r2SCAN with HSE06 band edges predicts that a F-for-O substitution (F(O)) in K-phase YSiO2N (C2/c) (8f position, fractional coordinates 0.14, 0.15, 0.2, synthesis conditions most favouring the defect) (remark: further charges may be stable; By its imaginary polar vibration the perfect crystal would distort at 0 K, and these numbers are for the undistorted form) has a formation energy in the +1 charge state with the Fermi level at the valence band maximum of -2.50 eV, a formation energy in the 0 charge state with the Fermi level at the valence band maximum of 2.34 eV and a formation energy in the -1 charge state with the Fermi level at the valence band maximum of 5.83 eV.